Computed values

clean Ru(0001) vs. amorphous SiO₂ with 4.1 OH/nm², initial uptake of (benzene)(1,3-cyclohexadiene)ruthenium after the inhibitor (dimethylamino)trimethylsilane (100 Pa; a layer with a one-molecule gap in each cell wherever it stays), precursor pressure of 10 Pa by transition-state theory on rev-vdW-DF2//r²SCAN+rVV10 (no better than guessing on published processes) (remark: this method missed its lab check on sticking probabilities; first steps on ideal surfaces, not a film's selectivity; one patch of a glass that a learned potential made; the limits are for a further step that takes 1 s or no time; the slab has a lower form; this approach missed its lab check on selectivity; uptake on Ru(0001) may be too high; uptake on SiO2 is rough) => minimum log10 ratio of the uptake rate on Ru(0001) to that on SiO₂ at 150 °C 16.1, minimum log10 ratio of the uptake rate on Ru(0001) to that on SiO₂ at 250 °C 14.1, upper limit of log10 of the uptake rate on Ru(0001) over that on SiO₂ at 150 °C 22.7, upper limit of log10 of the uptake rate on Ru(0001) over that on SiO₂ at 250 °C 22.0